DFT results

| formula | method | remark | result |
|---|---|---|---|
| Ni on Pd's site in free-standing monolayer PdSe2 (pentagonal) | rev-vdW-DF2 | - | most stable charge with Fermi level in mid gap 0.00 e |
| free-standing 2H-WSe2 monolayer with an B interstitial inside the layer | dielectric-dependent range-separated hybrid r2SCAN | - | most stable charge with Fermi level in mid gap 0.00 e; highest stable charge 1 e; lowest stable charge -1 e |
| intralayer Se interstitial in free-standing monolayer Janus 2H-MoSSe | rev-vdW-DF2 | - | most stable charge with Fermi level in mid gap 0.00 e |
| an adatom of Mo on free-standing monolayer 2H-WS2 | HSE | - | most stable charge with Fermi level in mid gap 1 e; highest stable charge 1 e; lowest stable charge 0.00 e |
| single Si vacancy in a freestanding WSi2N4 monolayer | dielectric-dependent range-separated hybrid r2SCAN | a further charge may be stable | most stable charge with Fermi level in mid gap -2 e; highest stable charge 0.00 e; lowest stable charge -2 e |
| Ir on Mo's site in free-standing monolayer 2H-MoS2 | r2SCAN+rVV10 | - | most stable charge with Fermi level in mid gap 0.00 e |
| Cl adatom defect in free-standing monolayer MoTe2 (2H phase) | dielectric-dependent range-separated hybrid r2SCAN | - | most stable charge with Fermi level in mid gap -1 e; highest stable charge 1 e; lowest stable charge -1 e |
| an adatom of Cu on free-standing monolayer 2H-MoSe2 | r2SCAN+rVV10 | - | most stable charge with Fermi level in mid gap 1 e |
| single O atom adsorbed on a suspended h-BN monolayer | HSE | - | most stable charge with Fermi level in mid gap 0.00 e; highest stable charge 0.00 e; lowest stable charge -1 e |
| Be on In's site in free-standing monolayer InSe | rev-vdW-DF2 | - | most stable charge with Fermi level in mid gap 0.00 e |
| Te adatom defect in free-standing monolayer WTe2 (2H phase) | HSE | - | most stable charge with Fermi level in mid gap 0.00 e; only stable charge 0.00 e |
| Ag on Sn's site in free-standing monolayer 1T-SnS2 | dielectric-dependent range-separated hybrid r2SCAN | - | most stable charge with Fermi level in mid gap 0.00 e; highest stable charge 1 e; lowest stable charge -2 e |
| S_Se in free-standing monolayer 1T-PtSe2 | r2SCAN+rVV10 | - | most stable charge with Fermi level in mid gap 0.00 e |
| a vacancy on an inner site of S in free-standing monolayer TiS3 | rev-vdW-DF2 | - | most stable charge with Fermi level in mid gap 1 e |
| adsorbed S atom on suspended single-layer penta-PdS2 | dielectric-dependent range-separated hybrid r2SCAN | - | most stable charge with Fermi level in mid gap 0.00 e; only stable charge 0.00 e |
| P on Se's site in free-standing monolayer WSSe (Janus 2H) | r2SCAN+rVV10 | - | most stable charge with Fermi level in mid gap -1 e |
| phosphorus substituting for selenium in a free-standing black-phosphorus-like puckered GeSe monolayer | HSE | - | most stable charge with Fermi level in mid gap -1 e; highest stable charge 0.00 e; lowest stable charge -1 e |
| Cl on an outer site of N in free-standing monolayer MoSi2N4 | rev-vdW-DF2 | - | most stable charge with Fermi level in mid gap 0.00 e |
| substitutional S on the P site in freestanding single-layer black phosphorus | dielectric-dependent range-separated hybrid r2SCAN | - | most stable charge with Fermi level in mid gap 0.00 e; highest stable charge 1 e; lowest stable charge -1 e |
| Ag_Pt in free-standing monolayer 1T-PtS2 | r2SCAN+rVV10 | - | most stable charge with Fermi level in mid gap 0.00 e |
| a vacancy of Se beside a vacancy of Se across the layer in free-standing monolayer SnSe (puckered) | rev-vdW-DF2 | - | most stable charge with Fermi level in mid gap 0.00 e |